Formula, Symmetry, Case, Theory, Remark, Result
HZO, Pc, "nearest-neighbor F_O–Ti_Hf pair, polar orthorhombic phase, Hf and Zr in alternate (001) planes, charge 0, spin 1/2, on the O site with 2 Hf and 1 Zr at a mean 2.11 Å, about C1 symmetry, nucleus: Ti with 6 O at 2.02 to 2.43 Å and 1 F at 2.15 Å, part of the defect and with the most spin", r²SCAN on HSE06 geometries, -, net unpaired spin inside the atomic Voronoi polyhedron 0.887 electrons
monoclinic ZrO2, P21/c, "Cl on O's site next to interstitial F, charge -1, spin 1/2, on the O site with 3 Zr at a mean 2.09 Å, about C1 symmetry, nucleus: Zr with 7 O at 2.05 to 2.28 Å, 5.63 Å from the atom with the most spin", PBEsol on HSE06 geometries, -, net unpaired spin inside the atomic Voronoi polyhedron 0.005 electrons
low quartz (silica), -, "nearest-neighbor Ge_Si–Mg_Si pair, charge -1, spin 1/2, about C1 symmetry, nucleus: Si with 4 O at 1.61 to 1.63 Å, 3.76 Å from the atom with the most spin", DD-PBE0 on HSE06 geometries, "HSE06, which gave the structure, may spread the hole too far", net unpaired spin inside the atomic Voronoi polyhedron 0.000 electrons
4H-silicon carbide, -, "nearest-neighbor P_C–O_i pair, 4H polytype, charge 0, spin 1/2, on the quasi-cubic site of C, about C1 symmetry, nucleus: P with 1 O at 1.56 Å and 3 Si at 2.11 to 2.14 Å, part of the defect, 2.91 Å from the atom with the most spin", DD-PBE0 on HSE06 geometries, this charge is never the stable one; probably depends on the cell's size; sensitive to the k-mesh, net unpaired spin inside the atomic Voronoi polyhedron 0.055 electrons
ZrSiO4, I41/amd, "vacancy of O next to interstitial H, charge -2, spin 1/2, about C1 symmetry, nucleus: Si with 3 O at 1.70 to 1.72 Å, 2.75 Å from the atom with the most spin", DD-PBE0 on HSE06 geometries, -, net unpaired spin inside the atomic Voronoi polyhedron 0.056 electrons
monoclinic HfO2, P21/c, "Rh on Hf's site, charge +1, spin 1, about C1 symmetry, nucleus: Hf with 7 O at 2.02 to 2.30 Å, 3.45 Å from the atom with the most spin", DD-PBE0 on HSE06 geometries, -, net unpaired spin inside the atomic Voronoi polyhedron 0.001 electrons
wurtzite gallium nitride, P6_3mc, "nearest-neighbor Fe_Ga–Sn_Ga pair, charge 0, spin 2, about Cs symmetry, nucleus: Fe with 4 N at 2.00 to 2.10 Å, part of the defect and with the most spin", PBEsol on HSE06 geometries, -, net unpaired spin inside the atomic Voronoi polyhedron 3.422 electrons
diamond cubic silicon, -, "nearest-neighbor B_Si–Te_Si pair, charge 0, spin 1/2, about Cs symmetry, nucleus: Si with 4 Si at 2.36 Å, 4.5 Å from the atom with the most spin", DD-PBE0 on HSE06 geometries, the cell is far too small for this state; sensitive to the k-mesh, net unpaired spin inside the atomic Voronoi polyhedron 0.002 electrons
hexagonal La2O3, P-3m1, "Hf on La's site next to a vacancy of La, charge -1, spin 1/2, about C1 symmetry, nucleus: La with 7 O at 2.38 to 2.79 Å, 2.57 Å from the atom with the most spin", hybrid DFT (HSE06), this charge is never the stable one; not fully relaxed, net unpaired spin inside the atomic Voronoi polyhedron -0.003 electrons; d-projected spin magnetization within the atom's PAW sphere -0.002 electrons; f-projected spin magnetization within the atom's PAW sphere -0.001 electrons
β-silicon nitride, P6_3/m, "nearest-neighbor Hf_Si–V_N pair, charge 0, spin 1/2, on the N site with 3 Si at a mean 1.73 Å, about Cs symmetry, nucleus: Si with 3 N at 1.75 Å, 2.76 Å from the atom with the most spin", hybrid DFT (HSE06), -, net unpaired spin inside the atomic Voronoi polyhedron 0.207 electrons; integrated s spin density inside the atomic PAW sphere 0.038 electrons; PAW-sphere p spin population of the atom 0.062 electrons; d-projected spin magnetization within the atom's PAW sphere 0.009 electrons
diamond (carbon), -, "nearest-neighbor Al_C–C_i pair, charge 0, spin 1/2, about C1 symmetry, nucleus: C with 4 C at 1.52 to 1.56 Å, 2.26 Å from the atom with the most spin", r²SCAN on HSE06 geometries, -, net unpaired spin inside the atomic Voronoi polyhedron 0.035 electrons
α-alumina, -, "nearest-neighbor N_O–Cu_i pair, charge +3, spin 3/2, about C1 symmetry, nucleus: O with 4 Al at 1.90 to 2.13 Å and 1 Cu at 1.92 Å, 2.74 Å from the atom with the most spin, mean of 2 alike", r²SCAN on HSE06 geometries, -, net unpaired spin inside the atomic Voronoi polyhedron 0.154 electrons
zinc-blende gallium arsenide, F-43m, "nearest-neighbor Si_Ga–V_As pair, charge +1, spin 1/2, about Cs symmetry, nucleus: Si with 3 As at 2.39 Å, part of the defect and with the most spin", DD-PBE0 on HSE06 geometries, this charge is never the stable one, net unpaired spin inside the atomic Voronoi polyhedron 0.392 electrons
2H-aluminum nitride, -, "nearest-neighbor Hf_Al–Zn_Al pair, charge -1, spin 1/2, about Cs symmetry, nucleus: Zn with 4 N at 2.00 to 2.05 Å, part of the defect, 3.05 Å from the atom with the most spin", hybrid DFT (HSE06), -, net unpaired spin inside the atomic Voronoi polyhedron 0.000 electrons
C-type yttrium oxide, -, "Cl_O, charge -1, spin 1, about C1 symmetry, nucleus: Y with 6 O at 2.23 to 2.37 Å, 3.53 Å from the atom with the most spin, mean of 2 alike", hybrid DFT (HSE06), -, net unpaired spin inside the atomic Voronoi polyhedron 0.141 electrons; integrated s spin density inside the atomic PAW sphere 0.006 electrons; PAW-sphere p spin population of the atom 0.024 electrons; d-projected spin magnetization within the atom's PAW sphere 0.068 electrons; f-projected spin magnetization within the atom's PAW sphere 0.004 electrons
bixbyite indium oxide, Ia-3, "nearest-neighbor W_In–V_In pair, charge +1, spin 1/2, on the In site with 6 O at a mean 2.18 Å and the In site with 6 O at a mean 2.19 Å, about C1 symmetry, nucleus: O with 4 In at 2.16 to 2.22 Å, 2.66 Å from the atom with the most spin", r²SCAN on HSE06 geometries, this charge is never the stable one, net unpaired spin inside the atomic Voronoi polyhedron 0.076 electrons
rutile titanium dioxide, -, "Mo_Ti, charge 0, spin 1, about C2h symmetry, nucleus: Ti with 6 O at 1.93 to 1.98 Å, 3.58 Å from the atom with the most spin, mean of 2 alike", hybrid DFT (HSE06), -, net unpaired spin inside the atomic Voronoi polyhedron 0.024 electrons; integrated s spin density inside the atomic PAW sphere 0.001 electrons; PAW-sphere p spin population of the atom 0.001 electrons; d-projected spin magnetization within the atom's PAW sphere 0.024 electrons
zinc-blende indium phosphide, F-43m, "nearest-neighbor Cd_In–Cd_In pair, charge -1, spin 1/2, about C2v symmetry, nucleus: In with 4 P at 2.54 to 2.57 Å, 4.88 Å from the atom with the most spin, mean of 4 alike", DD-PBE0 on HSE06 geometries, probably depends on the cell's size, net unpaired spin inside the atomic Voronoi polyhedron -0.001 electrons